Computed values

Formula & Space group & Functional & Hole mass (harmonic mean over directions) [m_e] \\
\hline
Ca$_2$ScO$_3$F & P4/nmm, #129 & WC & 1.601 \\